Compound  System  Theory  Remark  Result
densified non-crystalline SiO2  reaction Si-O + HF → Si-F + H-O of one molecule with one Si-O bond, attack at the Si of one SiO4 unit, 1.63 Å bond taken as typical, leaving O shared by 2 Si with a bridging angle of 148°  PBE0-D3(BJ) on r2SCAN+rVV10 geometries  barely checked against measurements; the glass is a bond-switching model; probably about 0.2 eV too low, to judge by coupled cluster on molecules  energy of the transition state with respect to the separated reactants (free molecule and glass) 1.26 eV; energy barrier relative to the most stable pre-reaction complex at the bond 0.43 eV
clean ruthenium (0001) surface  reaction Hf(NMe2)4 → C8H23HfN4* + H* (by C-H scission; Hf(NMe2)4 = tetrakis(dimethylamido)hafnium) at a full inhibitor layer of hexamethyldisilazane (bound by SiMe3(NHSiMe3) → Si2C6H18N* + ½ H2; 1.9 per nm²), 1.57 nm² supercell  rev-vdW-DF2//r2SCAN+rVV10  not checked against measurements; other bonds change too  ETS relative to the separated reactants 0.31 eV; ΔE‡ (from the adsorbed state) 0.84 eV; ΔE‡ shift of the TS level by the inhibitor (inhibited − uninhibited, best site on each) 3.15 eV; ΔE, separated reactants → adsorbed products -0.56 eV
amorphous Al2O3 surface with an OH density of 7.2 nm⁻²  reaction O-H* + Ru(tmm)(CO)3 → O-Ru(CO)3(tmm·H)* (Ru(tmm)(CO)3 = tricarbonyl(trimethylenemethane)ruthenium) at a full inhibitor layer of acetylacetone (enol) (bound by Hacac + OH* → C5H7O2* + H2O; 3.6 per nm²), 1.11 nm² supercell  ωB97M-V//r2SCAN+rVV10  not checked against measurements; a higher saddle may lie on the way; a surface atom is drawn up, over an unknown barrier; an unconfirmed saddle; one patch of a glass that a learned potential made; the slab has a lower form  ETS relative to the separated reactants 2.15 eV; ΔE‡ (from the adsorbed state) 2.80 eV; ΔE‡ shift of the TS level by the inhibitor (inhibited − uninhibited, best site on each) 1.51 eV
amorphous Si3N4 with 4.3×10¹⁴ cm⁻² NH2 and 4.3×10¹⁴ cm⁻² NH  reaction N-H* + MoO2Cl2 → N-MoO2Cl* + HCl at a full inhibitor layer of HCOOH (bound by HCOOH + NH2* → CHO2* + NH3; 4.3 per nm²), 1.16 nm² supercell  optB88-vdW//r2SCAN+rVV10  not checked against measurements; an unconfirmed saddle; its edge-sharing tetrahedra may be unusually reactive; one patch of a glass that a learned potential made; the slab has a lower form  ETS relative to the separated reactants 0.19 eV; ΔE‡ (from the adsorbed state) 1.14 eV
clean copper (111) surface  reaction Hf(NMe2)4 → C8H23HfN4* + H* (by C-H scission; Hf(NMe2)4 = tetrakis(dimethylamido)hafnium) at a full inhibitor layer of 3-hexyne (bound by hexyne → C6H9* + ½ H2; 2.7 per nm²), 1.48 nm² supercell  r2SCAN+rVV10  not checked against measurements; an unconfirmed saddle; the inhibitors move aside, over an unknown barrier  ETS relative to the separated reactants 0.79 eV; ΔE‡ (from the adsorbed state) 1.47 eV
bare W(110)  reaction Hf(NMe2)4 → C8H23HfN4* + H* (by C-H scission; Hf(NMe2)4 = tetrakis(dimethylamido)hafnium) at a full inhibitor layer of diethyl sulfide (bound by Et2S → C2H5S* + C2H5*; 2.7 per nm²), 1.48 nm² cell  r2SCAN+rVV10  not checked against measurements; the inhibitors move aside, over an unknown barrier  ETS relative to the separated reactants 0.68 eV; ΔE‡ (from the adsorbed state) 1.44 eV; ΔE‡ shift of the TS level by the inhibitor (inhibited − uninhibited, best site on each) 4.30 eV; ΔE, separated reactants → adsorbed products -0.16 eV
pristine (100) surface of TiN  reaction Mo(PhEt)2 → Mo(PhEt)* + PhEt* (Mo(PhEt)2 = bis(ethylbenzene)molybdenum), 1.16 nm² supercell  RPBE//r2SCAN+rVV10  r2SCAN+rVV10 missed its lab check on barriers; a structure isn't fully relaxed; from a constrained structure, not a true saddle  ETS relative to the separated reactants 1.81 eV
amorphous HfO2 surface with an OH density of 6.7 nm⁻²  reaction O-H* + HfCp2Me2 → O-Hf(C5H5)2Me* + CH4 (HfCp2Me2 = bis(cyclopentadienyl)dimethylhafnium) at a full inhibitor layer of butanethiol (bound by BuSH + OH* → C4H9S* + H2O; 3.3 per nm²), 1.19 nm² supercell  ωB97M-V//r2SCAN+rVV10  not checked against measurements; a spectator ligand has slipped on or left its metal; a surface atom is drawn up, over an unknown barrier; an unconfirmed saddle; one patch of a glass that a learned potential made  ETS relative to the separated reactants 1.85 eV; ΔE‡ (from the adsorbed state) 2.72 eV; ΔE‡ shift of the TS level by the inhibitor (inhibited − uninhibited, best site on each) 2.18 eV
hydroxylated m-ZrO2(-111) with 4.5 bridging OH/nm²  reaction Hf(OtBu)4 → Hf(OtBu)3* + OtBu* (Hf(OtBu)4 = tetrakis(tert-butoxo)hafnium), 1.33 nm² supercell  rev-vdW-DF2//r2SCAN+rVV10  r2SCAN+rVV10 missed its lab check on barriers; a lower path may exist; crowded by its periodic images; the saddle may be that of another motion  ETS relative to the separated reactants -0.95 eV